Simulation summary

| Formula | Symmetry | Case | Functional | Result |
|---|---|---|---|---|
| Ga1 Nb3 O9 | Pmc21 | F in an interstitial position | the study of a defect (r2SCAN, against HSE06's band edges) | defect's formation energy in mid-gap, under the growth that favours it 1.79 eV; mid-gap cost of interstitial F from its element -1.04 eV |
| Mg2 O1 Sc6 | P-3m1 | - | r2SCAN meta-GGA | shear modulus 41 GPa; Young's modulus 102 GPa |
| Al2SnO5 | Cmcm | - | a calculation of effective masses (r2SCAN on HSE06's structure, without spin-orbit coupling) | distance from the electrons' edge to the other spin's 0.00 eV; electrons' distance to the next band at their edge 1.57 eV; holes' least distance to the next band, among the states near their edge 0.00 eV; hole mass in the lightest direction 1.67 mₑ; hole mass in the heaviest direction 4.89 mₑ; distance from the holes' edge to the other spin's 0.00 eV |
| Au3 Hg1 Sr2 | Cm | - | r2SCAN+rVV10 | net moment 0.0 μB/atom |
| In31 N32 Pb1 | Pm-3m | - | r2SCANh | energy of formation 0.1 eV/atom |
| Au4 In3 Sb1 | Pmm2 | - | r2SCAN meta-GGA | net moment 0.0 μB/atom |
| ordered Mg0.5Hg0.5SiP2 | I-4 | - | r2SCAN meta-GGA | energy of formation -0.3 eV/atom |
| Cu1 Mg2(101) slab | Fddd | - | r2SCAN meta-GGA | surface energy 1.0 J/m2 |
| Ca3 Co2 Ge3 O12 | Ia-3d | neutral O monovacancy, at the O-rich extreme | r2SCAN+U | defect formation energy 2.8 eV |
| Ag1 Cs1 Te3 Zr1 | P21/m | - | r2SCAN+rVV10 | volume 34 Å³/atom |
| Ga3 Y1(20-21) slab | P63/mmc | - | r2SCAN+rVV10 | surface energy 1.2 J/m2 |
| Al4 Gd1(121) slab | Imma | - | r2SCAN meta-GGA | surface energy 1.1 J/m2 |